At the r²SCAN level, Co2RhSi (P-3m1) (remark: the magnetic order is undecided) shows a net magnetization of 0.84 μ_B/atom.
According to r²SCAN, the (101) AlNbRh2 surface (P4/mmm, #123) has an electron work function of 4.28 eV.
According to r²SCAN, Cu4BaO5 (P4/m, #83) has a D_calc of 5.27 g/cm³, an energy above the convex hull of competing phases of 37 meV per atom and a cohesive energy of 4.35 eV/atom.
According to r²SCAN, In3Ni2Sc4Si (Amm2, #38) has a D_calc of 5.85 g/cm³, an energy above the convex hull of competing phases of 51 meV per atom, a cohesive energy of 4.35 eV/atom and a density of states at the Fermi energy of 0.51 per eV per atom.
According to r²SCAN, Pt2CoMo (Pmma, #51) has a volume of 14.3 Å³ per atom.
According to r²SCAN, Zn2HfMg (P3m1, #156) has a volume of 17.8 Å³ per atom.
According to r²SCAN, the (11-22) facet of titanium monoxide (TiO) (P-62m, #189) has a specific surface energy of 1.82 J m-2.
At the r²SCAN level, CaIr5Si3 (Cmcm) shows a ΔEf of -0.63 eV/atom.
According to r2SCAN+D4, HgBi2Se4 (R-3m, #166) has a ΔEf of -0.35 eV/atom.
At the r²SCAN level, ZnHg2O2 (C2, #5) shows a net magnetization of 0.00 μ_B/atom.
At the r²SCAN level, Ni8LaSrB2 (P6/mmm, #191) shows a D_calc of 7.76 g/cm³, an energy above the convex hull of competing phases of 1 meV per atom, a cohesive energy of 4.91 eV/atom and a density of states at the Fermi energy of 0.31 per eV per atom.
According to r²SCAN, Mn3N (P6322) has a bulk modulus of 92 GPa.
At the r2SCAN+U level, Fe5NaO8 (P4332, #212) shows a D_calc of 4.73 g/cm³ and an energy above the convex hull of competing phases of -1 meV per atom.
At the r²SCAN level, Pt3RhO5 (Pnma) shows a net magnetization of 0.00 μ_B/atom.
According to r2SCAN+rVV10, Cu2Ge2MoTe5 (P1, #1) has a D_calc of 6.42 g/cm³, an energy above the convex hull of competing phases of 38 meV per atom, a cohesive energy of 3.61 eV/atom and a density of states at the Fermi energy of 0.13 per eV per atom.
According to r2SCAN+rVV10, BNO4 (P21/c, #14) has a bulk modulus of 15 GPa.